formula & space group & functional & result \\
\hline
Zr$_4$RhCu & #123 & DFT-r2SCAN & nearest-neighbour Zr–Rh distance 2.84 angstrom; nearest-neighbour Zr–Cu distance 2.87 angstrom \\
La$_6$Ag$_3$N$_2$ & #139 & DFT-r2SCAN & nearest-neighbour La–N distance 2.28 angstrom; nearest-neighbour La–Ag distance 3.16 angstrom \\
CsLiMnCl$_4$ & #11 & r2SCAN+U+rVV10 & nearest-neighbour Li–Cl distance 2.31 angstrom; nearest-neighbour Mn–Cl distance 2.34 angstrom; nearest-neighbour Cs–Cl distance 3.32 angstrom \\
Mn$_3$GeC & #221 & DFT-r2SCAN & nearest-neighbour Mn–C distance 2.00 angstrom; nearest-neighbour Mn–Ge distance 2.83 angstrom \\
YNiGaAl$_3$ & #63 & DFT-r2SCAN & nearest-neighbour Ni–Ga distance 2.31 angstrom; nearest-neighbour Ni–Al distance 2.38 angstrom; nearest-neighbour Ga–Al distance 2.84 angstrom; nearest-neighbour Y–Ga distance 2.92 angstrom \\
C$_{11}$H$_{16}$Cl$_3$N$_5$Pd & #2 & r2SCAN+rVV10 & nearest-neighbour N–H distance 1.01 angstrom; nearest-neighbour C–H distance 1.08 angstrom; nearest-neighbour C–N distance 1.29 angstrom; d$_{NN}$(C–C) 1.39 angstrom; nearest-neighbour C–Cl distance 1.74 angstrom; nearest-neighbour Pd–N distance 1.96 angstrom \\
Ba$_2$SnBr & #12 & r2SCAN+rVV10 & d$_{NN}$(Sn–Sn) 3.04 angstrom; nearest-neighbour Ba–Br distance 3.27 angstrom \\
RbTlMnBr$_4$ & #11 & r2SCAN+U+rVV10 & nearest-neighbour Mn–Br distance 2.48 angstrom; nearest-neighbour Tl–Br distance 3.28 angstrom; nearest-neighbour Rb–Br distance 3.37 angstrom \\
YSc$_3$Hf & #2 & DFT-r2SCAN & d$_{NN}$(Sc–Sc) 3.12 angstrom; d$_{NN}$(Hf–Hf) 3.14 angstrom; nearest-neighbour Sc–Hf distance 3.18 angstrom; nearest-neighbour Y–Hf distance 3.23 angstrom \\
samarium disilicate & #14 & DFT-r2SCAN & nearest-neighbour Si–O distance 1.60 angstrom; nearest-neighbour Sm–O distance 2.30 angstrom \\
Cs$_2$KInBi$_2$ & #72 & r2SCAN+rVV10 & nearest-neighbour In–Bi distance 3.01 angstrom; nearest-neighbour K–Bi distance 3.52 angstrom; nearest-neighbour Cs–Bi distance 3.84 angstrom \\
Y$_4$CoGa & #15 & DFT-r2SCAN & nearest-neighbour Y–Co distance 2.80 angstrom; nearest-neighbour Y–Ga distance 3.07 angstrom \\
La$_6$As$_3$Se$_2$S & #12 & r2SCAN+rVV10 & nearest-neighbour La–As distance 3.01 angstrom; nearest-neighbour La–S distance 3.03 angstrom; nearest-neighbour La–Se distance 3.08 angstrom \\
Y3Rh9Si2Sb3 & P-62m & DFT-r2SCAN & nearest-neighbour Rh–Si distance 2.42 angstrom; nearest-neighbour Rh–Sb distance 2.72 angstrom; nearest-neighbour Y–Rh distance 2.89 angstrom \\
Tl$_2$FeCrF$_6$ & #139 & r2SCAN+U & nearest-neighbour Fe–F distance 1.98 angstrom; nearest-neighbour Cr–F distance 1.99 angstrom; nearest-neighbour Tl–F distance 2.93 angstrom \\
monoclinic Tl₂UCl₆ & #14 & r2SCAN+U & nearest-neighbour U–Cl distance 2.63 angstrom; nearest-neighbour Tl–Cl distance 3.22 angstrom \\
NpBr$_3$·6H$_2$O & #13 & r2SCAN+rVV10 & nearest-neighbour O–H distance 0.97 angstrom; nearest-neighbour H–Br distance 2.27 angstrom; nearest-neighbour Np–O distance 2.46 angstrom \\
Ba$_4$AsCl$_5$ & #71 & r2SCAN+rVV10 & nearest-neighbour Ba–Cl distance 3.08 angstrom; nearest-neighbour Ba–As distance 3.22 angstrom \\
V$_4$GaPN$_2$ & #187 & DFT-r2SCAN & nearest-neighbour V–N distance 1.99 angstrom; nearest-neighbour V–P distance 2.40 angstrom; nearest-neighbour V–Ga distance 2.72 angstrom \\
Pd$_8$InBi$_2$ & #71 & DFT-r2SCAN & nearest-neighbour Pd–Bi distance 2.79 angstrom; nearest-neighbour Pd–In distance 2.80 angstrom; d$_{NN}$(Pd–Pd) 2.81 angstrom \\
trigonal Cs₂LaCeS₄ & #164 & r2SCAN+rVV10 & nearest-neighbour Ce–S distance 2.89 angstrom; nearest-neighbour La–S distance 2.91 angstrom; nearest-neighbour Cs–S distance 3.51 angstrom \\
CH6N6O5 & P-1 & r2SCAN+rVV10 & nearest-neighbour H–N distance 1.01 angstrom; nearest-neighbour O–N distance 1.24 angstrom; nearest-neighbour C–N distance 1.33 angstrom; d$_{NN}$(N–N) 1.34 angstrom \\
Na$_5$NpO$_4$ & #12 & r2SCAN+U & nearest-neighbour Np–O distance 2.18 angstrom; nearest-neighbour Na–O distance 2.31 angstrom \\
FrMnCmSe3 & Cmcm & r2SCAN+rVV10 & nearest-neighbour Mn–Se distance 2.49 angstrom; Cm–Se nearest-neighbor distance 2.92 angstrom; nearest-neighbour Fr–Se distance 3.69 angstrom \\
Hf$_3$Co$_2$Pd$_2$As$_4$ & #6 & DFT-r2SCAN & nearest-neighbour Co–As distance 2.30 angstrom; nearest-neighbour Pd–As distance 2.48 angstrom; nearest-neighbour Hf–As distance 2.63 angstrom \\
YNi$_4$Al & #65 & DFT-r2SCAN & nearest-neighbour Ni–Al distance 2.44 angstrom; nearest-neighbour Y–Ni distance 2.78 angstrom \\
MgRuRhSi & #216 & DFT-r2SCAN & nearest-neighbour Mg–Rh distance 2.57 angstrom; nearest-neighbour Mg–Ru distance 2.57 angstrom; nearest-neighbour Ru–Si distance 2.57 angstrom \\
LiFeBr$_4$ & #82 & r2SCAN+U+rVV10 & nearest-neighbour Fe–Br distance 2.36 angstrom; nearest-neighbour Li–Br distance 2.52 angstrom \\
Ba2Mg4AgSn3 & P-4m2 & DFT-r2SCAN & nearest-neighbour Mg–Ag distance 2.84 angstrom; nearest-neighbour Mg–Sn distance 2.84 angstrom; nearest-neighbour Ba–Sn distance 3.74 angstrom \\
Cu$_3$MgO$_4$ & #25 & r2SCAN+U & nearest-neighbour Cu–O distance 1.93 angstrom; nearest-neighbour Mg–O distance 2.01 angstrom \\
CaMn$_2$O$_4$ & #11 & r2SCAN+U & nearest-neighbour Mn–O distance 1.90 angstrom; nearest-neighbour Ca–O distance 2.29 angstrom \\
Ca$_4$TiSn$_3$Si$_4$O$_{20}$ & #2 & DFT-r2SCAN & nearest-neighbour Si–O distance 1.63 angstrom; nearest-neighbour Ti–O distance 1.86 angstrom; nearest-neighbour Sn–O distance 1.95 angstrom; nearest-neighbour Ca–O distance 2.22 angstrom \\